Simulation summary

| Compound | Case | Theory | Remark | Adsorption energy (negative if bound) [eV] |
|---|---|---|---|---|
| HfCl4 adsorbed on α-quartz SiO2(10-10) with 7.6 vicinal silanols per nm² | coverage 0.76 per nm², intact | rev-vdW-DF2//r2SCAN+rVV10 | the same calculation in r2SCAN+rVV10 missed its lab check | -0.79 |
| NH<sub>2</sub> adsorbate on Si(111) with a complete Si–Cl termination layer | associative (non-dissociative) adsorption at 0.87 nm⁻² | rev-vdW-DF2//r2SCAN+rVV10 | not checked against measurements; distant slab atoms move, so it may depend on the cell's size; at best metastable, as a reacted form is lower in r2SCAN+rVV10 | -1.33 |
| AlCl3 adsorbed on chlorinated α-Al2O3(0001), with 5.1 terminal Cl and 5.1 bridging OH per nm² | associative (non-dissociative) adsorption at 0.73 nm⁻² | rev-vdW-DF2//r2SCAN+rVV10 | not checked against measurements; counts from the monomer, though the vapour can be largely dimers | -0.60 |